Calculated properties

When a neutral cadmium vacancy (VCd) (site 7 of 8) in Cd8Se5Te3 (Cm) (32-atom cell) is calculated with PBEsol, the average outward movement of the atoms coordinating the defect site is -0.179 angstrom and the maximum change in position of a host atom is 0.322 angstrom.
We ran r2SCAN on a neutral boron vacancy (VB) in AlB2-type MnB2 (P6/mmm) (24-atom cell) and found that its average outward movement of the atoms coordinating the defect site is -0.012 angstrom and its maximum change in position of a host atom is 0.035 angstrom.
We ran PBE on a neutral chromium-on-manganese antisite defect (CrMn) in manganochromite (Cr2MnO4) (28-atom cell) and found that its average outward movement of the atoms coordinating the defect site is -0.017 angstrom and its maximum change in position of a host atom is 0.017 angstrom.
When a neutral Sb vacancy in CuMnSb (I-4m2) (24-atom cell) is calculated with PBEsol, the average outward movement of the atoms coordinating the defect site is -0.024 angstrom and the maximum change in position of a host atom is 0.084 angstrom.